DFT results

Q: What does WC give for cubic perovskite NbSrO3 ((001)-plane biaxial strain: -1.2%) (remark: doubtful: the k-mesh, or the interpolation on it, may be too coarse)?
A: The density of states at the Fermi energy is 0.247 states/eV per atom.

Q: What does PBE give for Ta3TiC4 [Pmmm] (in the ZrTa3C4 lattice) (remark: doubtful: the k-mesh, or the interpolation on it, may be too coarse)?
A: The density of states at the Fermi energy is 0.382 states/eV per atom.

Q: What does PBEsol+SOC give for MoTi [Cmmm] (pressurized to 12 GPa)?
A: The density of states at the Fermi energy is 1.079 states/eV per atom and the average band velocity magnitude at EF is 4.722 10⁵ m/s.

Q: What does r2SCAN give for ReWTe4 [P-6m2] (pressurized to 3 GPa) (remark: doubtful: the k-mesh, or the interpolation on it, may be too coarse)?
A: The density of states at the Fermi energy is 0.640 states/eV per atom.

Q: What does LDA give for SbAuNAs [R3m] (pressurized to 3 GPa)?
A: The density of states at the Fermi energy is 0.373 states/eV per atom and the average band velocity magnitude at EF is 4.663 10⁵ m/s.

Task: estimate the WC+SOC result for θ-TaN [P-6m2] (-2.4% biaxial strain in the (0001) plane).
Answer: density of states at the Fermi energy 0.022 states/eV per atom

Task: estimate the PBE result for AgTi [P4/nmm].
Answer: density of states at the Fermi energy 0.587 states/eV per atom and average band velocity magnitude at EF 3.872 10⁵ m/s

Q: What does AM05 give for Heusler InNi2Mg ((001)-plane biaxial strain: -1.5%)?
A: The density of states at the Fermi energy is 0.574 states/eV per atom, the average band velocity magnitude at EF is 6.022 10⁵ m/s, the ΔE vs. the undeformed cell is 1.462 meV per atom and the average in-plane stress (σxx + σyy)/2 (tensile > 0) is -1.131 GPa.

Task: estimate the LDA result for NbSSe [P6_3mc].
Answer: density of states at the Fermi energy 0.981 states/eV per atom

Q: What does LAK give for CuIrMo2 [Pmm2] (pressurized to 8 GPa)?
A: The density of states at the Fermi energy is 0.621 states/eV per atom and the average band velocity magnitude at EF is 4.454 10⁵ m/s.

Q: What does LAK give for Pt2CoSi6 [Immm]?
A: The density of states at the Fermi energy is 0.139 states/eV per atom.

Q: What does vdW-DF-cx give for AuCdSb [P4/nmm] (pressurized to 2 GPa)?
A: The density of states at the Fermi energy is 0.257 states/eV per atom.